Relaxed structures from a DFT study of these cases:
- atomic F on the Si-terminated PtSi(011) surface; axes b < a < c, 1.3 F atoms/nm²
- subsurface interstitial F under the Si-terminated PtSi(011) surface; axes b < a < c, 1.3 F atoms/nm²
- inward diffusion of F at the Si-terminated PtSi(011) surface; axes b < a < c, 1.3 F atoms/nm²
- outward diffusion of F at the Si-terminated PtSi(011) surface; axes b < a < c, 1.3 F atoms/nm²
- the transition state for diffusion of F into the Si-terminated PtSi(011) surface; axes b < a < c, 1.3 F atoms/nm²

They can include metastable forms, forms that only their symmetry keeps from distorting, and reference structures, such as a clean host or a free molecule. Many lattices were held, and may come from another functional. Learned potentials proposed many of the starting structures, and made any amorphous part.

A slab (1 F, 32 Pt and 32 Si atoms), relaxed in rev-vdW-DF2 with the first 20 atoms held:
65
Lattice="8.9815 0 0 -1.863 8.7861 0 0 0 24.9" pbc="T T F"
Si 0.197 2.176 5.5
Si 5.962 3.749 5.5
Si 3.756 6.569 5.5
Si 0.54 8.143 5.5
Pt 2.426 1.629 6.359
Pt 6.959 1.682 6.359
Pt 5.985 6.022 6.359
Pt 1.537 6.075 6.359
Pt -0.69 4.241 6.709
Pt 3.758 4.189 6.709
Pt -1.664 8.582 6.709
Pt 2.869 8.634 6.709
Si 4.755 2.121 7.567
Si 1.539 3.695 7.567
Si -0.667 6.514 7.567
Si 5.098 8.088 7.567
Si 1.659 0.991 8.597
Si 7.425 2.565 8.597
Si 5.218 5.384 8.597
Si 2.002 6.958 8.597
Pt 3.87 0.463 9.532
Pt 8.386 0.5 9.486
Pt 2.965 4.931 9.487
Pt 7.424 4.86 9.503
Pt 5.177 3.045 9.771
Pt 0.738 3.08 9.812
Pt -0.228 7.424 9.763
Pt 4.305 7.463 9.847
Si 0.731 5.349 10.65
Si 6.156 0.934 10.663
Si 2.968 2.55 10.683
Si 6.553 6.99 10.751
Si -0.069 1.499 11.662
Si 6.602 4.318 11.701
Si 3.356 5.826 11.718
Si 1.257 8.613 11.749
Pt -0.88 8.123 12.527
Pt 6.491 2.188 12.636
Pt 4.24 3.794 12.608
Pt -0.145 3.707 12.674
Pt 3.335 7.998 12.843
Pt 2.191 1.87 12.89
Pt 1.169 6.177 12.859
Pt 5.669 6.211 12.916
F 7.901 0.492 13.494
Si 4.475 1.416 13.751
Si 2.084 4.133 13.789
Si -1.065 5.912 13.799
Si 5.208 8.069 14.336
Si 7.906 3.05 14.932
Si 1.174 0.229 14.961
Si 4.759 4.727 14.987
Si 2.537 7.445 15.131
Pt 5.674 2.531 15.636
Pt 1.196 2.567 15.641
Pt 0.25 6.899 15.741
Pt 3.409 0.793 15.852
Pt 2.479 5.123 15.914
Pt 6.995 5.171 15.907
Pt 7.879 0.717 16.155
Pt 4.745 6.898 16.292
Si 3.469 3.06 16.789
Si 0.222 4.574 16.806
Si 5.589 0.36 16.992
Si 7.12 7.466 16.972
